Calculated properties

Rb2MgCaF6 (Fm-3m); DFT (PBEsol); formation energy: -3.39 eV/atom
B20 MnSi; EV93; density of states within about 0.2 eV of the Fermi level: 0.520 states/eV per atom; spin polarisation near the Fermi level: -68.05 %; largest spin moment on one atom: 1.071 μB [experiment: ordered moment = 0.4 μB (B20, for Mn, approximate, helical ordered state)]
Fe2PtNi4 (Imm2); EAM (force field); bulk modulus: 168 GPa
La2Pt3Ag3 (Amm2); optB88-vdW; volume: 21.4 Å³/atom
YPt2NiGa4 (R-3m); DFT-LDA (remark: doubtful: it includes the strain energy of another functional's geometry); formation energy: -0.64 eV/atom
ordered Hf2CTe0.5Se0.5 (P-6m2); HSE06 hybrid DFT; formation energy: -1.13 eV/atom
Nb3Al4 (Immm); rVV10; density of states within about 0.2 eV of the Fermi level: 0.532 states/eV per atom
MgLaNi2Sb2 (P-3m1), cell parameters taken from MgLaNi2As2; DFT (PBEsol); density of states within about 0.2 eV of the Fermi level: 0.461 states/eV per atom